First-principles data

| compound | case | functional | remark | result |
|---|---|---|---|---|
| single Ni_Al defect 2.3 Å beneath the Al-terminated (001) surface of θ-CuAl₂ | - | r²SCAN+rVV10 on rescaled rev-vdW-DF2 geometries | the same calculation in rev-vdW-DF2 missed its lab check on pure metals | E_sub (Ni replacing Al, vs. solid Al and FM solid Ni) -0.08 eV; E_seg (vs. equivalent site 4.7 Å deep, negative when this site is preferred) -0.10 eV |
| substitutional N impurity at a lattice site 0.3 Å beneath the (10-11) surface of Ru | N displaced from the lattice site after relaxation | BEEF-vdW on rescaled rev-vdW-DF2 geometries | the same calculation in rev-vdW-DF2 missed its lab check on pure metals | E_form(N_Ru) with respect to NH₃(g) − 3/2 H₂(g) and solid Ru 1.28 eV; E_seg (vs. equivalent site 4.4 Å deep, negative when this site is preferred) -2.89 eV |
| substitutional W on one Si site 4.4 Å below the Si-terminated C54-TiSi₂(111) surface | indices refer to a cell with a < b < c | r²SCAN+rVV10 on rescaled rev-vdW-DF2 geometries | the same calculation in rev-vdW-DF2 missed its lab check on pure metals; the clean surface is partly reconstructed | substitution energy of W for Si relative to bulk W and bulk Si 2.01 eV |
| Cl in place of one Nb atom 4.1 Å below the Si-terminated NbSi2(10-12) surface | Cl relaxes off the site | rev-vdW-DF2 | this method missed its lab check on pure metals | ΔE for host + HCl(g) → host with Cl replacing one Nb + ½ H₂(g) + Nb(s) 5.37 eV |
| one Mg atom filling a single Al vacancy 2.2 Å beneath the Al/Ir-terminated (110) facet of IrAl | - | BEEF-vdW on rescaled rev-vdW-DF2 geometries | the same calculation in rev-vdW-DF2 missed its lab check on pure metals | substitution energy of Mg for Al relative to bulk Mg and bulk Al 1.03 eV; E_seg (vs. equivalent site 4.4 Å deep, negative when this site is preferred) 0.26 eV |
| one P atom filling a single Al vacancy 4.3 Å beneath the Al/Rh-terminated (110) facet of RhAl | - | rev-vdW-DF2 | this method missed its lab check on pure metals | E_form(P_Al) with respect to PH₃(g) − 3/2 H₂(g) and solid Al 1.76 eV |
| single Al antisite atom on the Ti sublattice, 4.0 Å beneath the Al-terminated (110) surface of Al₃Ti | - | RPBE on rescaled rev-vdW-DF2 geometries | the same calculation in rev-vdW-DF2 missed its lab check on pure metals | substitution energy of Al for Ti relative to bulk Al and bulk Ti 1.63 eV |
| substitutional Sb impurity at a lattice site 4.1 Å beneath the (111) surface of Cu | - | rev-vdW-DF2 | this method missed its lab check on pure metals | E_form(Sb_Cu) with respect to SbH₃(g) − 3/2 H₂(g) and solid Cu -0.73 eV |